DFT results

| Formula | Space group | Case | Functional | Remark | Result |
|---|---|---|---|---|---|
| VZr2N3 | I4/mmm | - | GGA-PBEsol | not the ground state | near-Fermi-level density of states (DOS, window half-width ≈ 0.2 eV) 0.548 states/eV per atom; spin polarisation near the Fermi level 34.81 %; maximum atom-resolved spin moment 1.075 μB; GH 144.4 GPa; VRH Young's modulus 363.4 GPa; elastic modulus C11 451.7 GPa |
| Ti2HfC2N | I4mm | - | DFT-LDA | - | near-Fermi-level density of states (DOS, window half-width ≈ 0.2 eV) 0.260 states/eV per atom |
| CdO | Fm-3m | external pressure of 6 GPa | GGA-PBEsol | - | near-Fermi-level density of states (DOS, window half-width ≈ 0.2 eV) 0.038 states/eV per atom |
| Hf3Ge | Pm-3n | - | GGA-PBE | - | near-Fermi-level density of states (DOS, window half-width ≈ 0.2 eV) 1.178 states/eV per atom |